We ran vdW-DF2 on a (110)-oriented surface of CGeSi (I4₁md, tetragonal) (thickness t = 14.2 Å) (remark: doubtful: it includes the strain energy of another functional's geometry) and found that its surface energy is 1.0 J/m^2.
We ran DFT-r2SCAN on Hf₃O₈Sn (P2, monoclinic) and found that its volume is 12 Å³ per atom.
When chlorine on the oxygen site in GdOSn (P4/nmm, tetragonal) (1-in-8 replacement) is calculated with HISS (remark: doubtful), the net spin magnetic moment per cell is 56.07 Bohr magnetons.
When Ga₂GeMgN₄ (I4̄2m, tetragonal) is calculated with DFT-r2SCAN, the a is 4.574 Å and the lattice parameter c is 8.814 Å.
When Ga₂In₂N₅Sc (Cm, monoclinic) is calculated with r2SCAN+SOC, the volume is 14 Å³ per atom.
When a (010)-oriented surface of Ag₂SeSiTe₂ (Cmc2₁, orthorhombic) (thickness t = 11.1 Å) is calculated with DFT (LDA) (remark: doubtful: it includes the strain energy of another functional's geometry), the surface energy is 0.3 J/m^2.
When Sc2Pd2Sn (R-3m) is calculated with DFT-r2SCAN, the density of states within about 0.4 eV of the Fermi energy is 0.307 states/eV per atom.
We ran DFT-PBEsol on AlB2-type B₂Y (P6/mmm, hexagonal) and found that its density of states within about 0.4 eV of the Fermi energy is 0.350 states/eV per atom.
We ran TM on the (100) surface of Ti3Pt3Ge2Si (Imm2) (8.3 Å film) and found that its ionisation energy is 4.3 eV.
When iodine on the tellurium site (site 3 of 5) in Ge₃SbTe₅Tl (Cm, monoclinic) (1-in-15 replacement) is calculated with SevenNet-l3i5 (machine-learned potential), the substitution energy is -0.3 eV.
We ran DFT-HSE06 on Al₃InN₈Si₂Zn₂ (C2, monoclinic) and found that its average nearest-neighbor distance around Al (CN = 4) is 1.900 Å and its average nearest-neighbor distance around In (CN = 4) is 2.098 Å.
We ran DFT-r2SCAN on Al₆Cu₃Rh (P3m1, trigonal) and found that its volume is 15 Å³ per atom.